Computed values

Calculations on tetragonal V<sub>2</sub>Pd intermetallic (#129) (at a pressure of 2 GPa) with DFT (r2SCAN) (remark: without LO-TO splitting) yield a highest-frequency Γ mode without LO–TO splitting of 338 cm-1.

With PET-OMAD-S (machine-learned potential), we obtain for rhombohedral rhenium boride ReB<sub>2</sub> (#166) (biaxially strained by +1.6% in the (10-10) plane, cell otherwise fixed) (remark: without LO-TO splitting) a highest-frequency Γ mode without LO–TO splitting of 902 cm-1.

Calculations on hexagonal silver copper iron oxide AgCuFe<sub>2</sub>O<sub>4</sub> (#187) with DFT (r2SCAN) (remark: doubtful: it relaxed to a cell whose proportions differ from the given one's by over 8%; without LO-TO splitting) yield a highest-frequency Γ mode without LO–TO splitting of 703 cm-1.

Calculations on Ti4S5Se3 (Pm) with r2SCAN+rVV10 (remark: without LO-TO splitting) yield a highest-frequency Γ mode without LO–TO splitting of 381 cm-1.

With DFT-PBEsol, we obtain for BaSr3AsGe3 (Pmm2) (remark: without LO-TO splitting) a highest-frequency Γ mode without LO–TO splitting of 188 cm-1.

With DFT (r2SCAN), we obtain for In4PAsSb2 (R3m) (remark: without LO-TO splitting) a highest-frequency Γ mode without LO–TO splitting of 300 cm-1.

Calculations on tetragonal cesium rubidium selenide CsRb<sub>3</sub>Se<sub>2</sub> (#115) (using the CsRb<sub>3</sub>S<sub>2</sub> cell parameters) with hybrid DFT (HSE06) (remark: without LO-TO splitting) yield a highest-frequency Γ mode without LO–TO splitting of 121 cm-1.

Calculations on tetragonal CaCdSi<sub>2</sub>N<sub>4</sub> (#82) with DFT-PBEsol (remark: without LO-TO splitting) yield a highest-frequency Γ mode without LO–TO splitting of 905 cm-1.

Calculations on ottemannite (Sn<sub>2</sub>S<sub>3</sub>) (#62) (uniaxial ε_[010] = +1.5%, ε<sub>⊥</sub> = 0) with PET-MAD-S 1.6 (machine-learned potential) (remark: without LO-TO splitting) yield a highest-frequency Γ mode without LO–TO splitting of 322 cm-1.

Calculations on hexagonal scandium zirconium nitride ScZrN (#187) (-0.75% (11-20) biaxial strain) with PET-MAD-S 1.6 (machine-learned potential) (remark: without LO-TO splitting) yield a highest-frequency Γ mode without LO–TO splitting of 551 cm-1.

With PET-MAD-S 1.6 (machine-learned potential), we obtain for tetragonal BaAgGa<sub>3</sub> intermetallic (#119) (using the BaMgGa<sub>3</sub> cell parameters) (remark: without LO-TO splitting) a highest-frequency Γ mode without LO–TO splitting of 154 cm-1.

Calculations on tetragonal calcium ruthenium oxide CaRuO<sub>4</sub> (#88) (-0.5% (001) biaxial strain) with hybrid DFT (HSE06) (remark: without LO-TO splitting) yield a highest-frequency Γ mode without LO–TO splitting of 877 cm-1.